Calculations on the reaction O-Si(OMe)3* + H2O → O-Si(OH)(OMe)2* + MeOH (co-reactant's ligand exchange; following O-H* + Si(OMe)4 → O-Si(OMe)3* + MeOH; the grafted Si is bonded to one O of the surface) on amorphous SiO$_{2}$ with 4.1 OH/nm² (surface cell area 1.45 nm²) with r2SCAN+rVV10 (remark: one patch of a glass that a learned potential made) yield a zero-point vibrational contribution to the activation energy out of the adsorbed precursor state of -0.07 eV, a zero-point vibrational contribution to the energy of the activated complex, relative to the separated reactants of 0.03 eV, a zero-point energy correction to the adsorption energy before reaction of 0.10 eV and a difference in zero-point energy between the separated products and the separated reactants (products minus reactants) of 0.05 eV. Calculations on the reaction N-Zr(NH2)2(NMe2)* + NH3 → N-Zr(NH2)3* + HNMe2 (co-reactant's ligand exchange; following N-H* + Zr(NMe2)4 → N-Zr(NMe2)3* + HNMe2 and then N-Zr(NMe2)3* + NH3 → N-Zr(NH2)(NMe2)2* + HNMe2 and then N-Zr(NH2)(NMe2)2* + NH3 → N-Zr(NH2)2(NMe2)* + HNMe2; the grafted Zr is bonded to one N, one NH and one NH2 of the surface) on β-Si$_{3}$N$_{4}$(0001) functionalized with 6.0 NH$_{2}$ and 6.0 NH per square nanometer (1.50 nm² surface cell) with r2SCAN+rVV10 yield a ZPVE correction to ΔE‡ referenced to the adsorbed reactants of -0.14 eV, a zero-point correction to E$_{TS}$ − E(separated reactants) of -0.03 eV and a ΔZPVE from isolated reactants to isolated products of 0.08 eV.